formula  functional  remark  adsorption energy from the free atom (negative if bound) [eV]
single Pd atom adsorbed on clean ZrN(100)  r2SCAN+rVV10  this method missed its lab check on metal adatoms; the program warned about an electronic state  -3.478
zirconium adatom on tantalum (100)  r2SCAN+rVV10  this method missed its lab check on metal adatoms; functionals disagree on its spin  -5.550
isolated Co_ad on Cu(100) with a 1/4 ML C adlayer  PBEsol  the same calculation in r2SCAN+rVV10 missed its lab check on metal adatoms; the added element's arrangement is assumed  -4.067
zirconium adatom on ruthenium (0001)  r2SCAN+rVV10  this method missed its lab check on metal adatoms  -7.139
one Ag atom adsorbed on the Pt(111) slab with an applied equibiaxial tensile strain of 3%  PBEsol  the same calculation in r2SCAN+rVV10 missed its lab check on metal adatoms  -3.018
a single Os adatom on Rh(100)  PBEsol  the same calculation in r2SCAN+rVV10 missed its lab check on metal adatoms  -7.299
adsorbed Sn monomer on fully H-capped Si(111) (one H per topmost Si)  rev-vdW-DF2  the same calculation in r2SCAN+rVV10 missed its lab check on metal adatoms; it has partly or wholly broken a bond of the surface  -1.615
a single Ge adatom on Ag(100)  RPBE  not checked against measurements  -3.010
a single Zr adatom on monolayer MoTe2  HSE06+D3(BJ)//r2SCAN+rVV10  the same calculation in r2SCAN+rVV10 missed its lab check on metal adatoms  -2.686
chromium adatom on aluminum (110)  PBEsol  the same calculation in r2SCAN+rVV10 missed its lab check on metal adatoms; the adatom is metastable, as it's lower once it enters or rearranges the surface  -3.306
single Mg_ad on TiN(111) + 1 ML O (adlayer at the next N lattice positions)  rev-vdW-DF2  the same calculation in r2SCAN+rVV10 missed its lab check on metal adatoms; an idealized termination  -2.517
a single In adatom on bare AlN(10-10)  HSE06+D3(BJ)//r2SCAN+rVV10  the same calculation in r2SCAN+rVV10 missed its lab check on metal adatoms; D3's coefficients switch near this geometry  -2.228
a single Ti adatom on Zr(0001)  RPBE  the same calculation in r2SCAN+rVV10 missed its lab check on metal adatoms; the program warned about an electronic state; the slab's magnetism may be an artefact  -3.694
B/1T-SnS2 monolayer (single adatom)  HSE06+D3(BJ)//r2SCAN+rVV10  not checked against measurements; may depend on the cell and k-mesh  -5.104
single Ge adatom supported on a MoSe2 monolayer sheet  PBEsol  not checked against measurements; functionals disagree on its spin  -1.329
single Pd atom adsorbed on clean RuAl(110)  r2SCAN+rVV10  this method missed its lab check on metal adatoms; the slab's magnetism may be an artefact  -4.305
one Pt atom adsorbed on the Mo(110) slab with an applied equibiaxial tensile strain of 3%  r2SCAN+rVV10  this method missed its lab check on metal adatoms  -6.738
a single Mn adatom on Ti(0001)  r2SCAN+rVV10  this method missed its lab check on metal adatoms; functionals disagree on its spin  -3.083
manganese adatom on palladium (111)  PBEsol  the same calculation in r2SCAN+rVV10 missed its lab check on metal adatoms  -4.050
isolated Co_ad on Ir(111) with a 1/4 ML Cl adlayer  r2SCAN+rVV10  this method missed its lab check on metal adatoms; the slab's magnetism may be an artefact; the added element's arrangement is assumed  -4.990
oxygen adatom on hafnium (0001)  RPBE  not checked against measurements; the slab's magnetism may be an artefact  -8.548
single Pb atom adsorbed on clean InP(110)  HSE06+D3(BJ)//r2SCAN+rVV10  the same calculation in r2SCAN+rVV10 missed its lab check on metal adatoms  -2.694
tungsten adatom on zinc (0001)  RPBE  the same calculation in r2SCAN+rVV10 missed its lab check on metal adatoms  -3.041
antimony adatom on tungsten (110)  PBEsol  not checked against measurements  -5.155